LiSrAs (space group P63/mmc) by DFT (r2SCAN) -> net magnetic moment 0.00 μB per atom
In$_{8}$MoSb$_{15}$Sn$_{3}$TeZn$_{4}$ (space group #8) by r2SCAN+rVV10 (remark: the magnetic order is undecided) -> largest atomic moment 2.11 μB, magnetisation 0.03 T, size of the spin polarisation at Fermi level 98 %, lead of parallel spins over the best other order 1.3 meV per magnetic atom